compound; space group; system; functional; remark; result
elemental rhodium; Fm3̄m, no. 225; random distribution of Al on the Rh sublattice, 2.9 for every 100 atomic sites of the perfect crystal; PBEsol; -; "rms displacement u_rms of atoms from their lattice sites 0.01 Å; largest principal strain against the perfect crystal at equal volume (in any cell, uncertain by up to 2 points) 0.1 %"
niobium trialuminide; I4/mmm, no. 139; random vacancies on the Al sublattice, D0₂₂ structure, 6.2 defects per 100 lattice sites, i.e. 8% of the Al sublattice; PBEsol; -; "rms displacement u_rms of atoms from their lattice sites 0.12 Å; largest principal strain against the perfect crystal at equal volume (in any cell, uncertain by up to 2 points) 1.8 %"
RuSi; Pm-3m; antisite disorder, long-range order parameter 0.75, where 1 is ordered and 0 random; PBEsol; "the lattice partly rebuilt itself on relaxing; a cell changed shape, which a film might not allow; not fully relaxed"; "rms displacement u_rms of atoms from their lattice sites 0.39 Å; largest principal strain against the perfect crystal at equal volume (in any cell, uncertain by up to 2 points) 3.6 %"
titanium trialuminide; I4/mmm, no. 139; randomly distributed O interstitials, D0₂₂ structure, 6.2 defects per 100 lattice sites; PBEsol; -; "rms displacement u_rms of atoms from their lattice sites 0.13 Å; largest principal strain against the perfect crystal at equal volume (in any cell, uncertain by up to 2 points) 0.8 %; mean number of aluminum neighbours around an interstitial 2.6; mean number of titanium neighbours around an interstitial 2"
NiSi2; Fm-3m; randomly placed C atoms on Si sites, 2.9 per 100 lattice sites, or 4% of the Si sites; PBEsol; -; "rms displacement u_rms of atoms from their lattice sites 0.05 Å; largest principal strain against the perfect crystal at equal volume (in any cell, uncertain by up to 2 points) 0.6 %"
titanium monoaluminide; P4/mmm, no. 123; anti-site disordering, long-range atomic order 0.49, ordered limit 1, random limit 0; PBEsol; -; "rms displacement u_rms of atoms from their lattice sites 0.08 Å; largest principal strain against the perfect crystal at equal volume (in any cell, uncertain by up to 2 points) 1.4 %"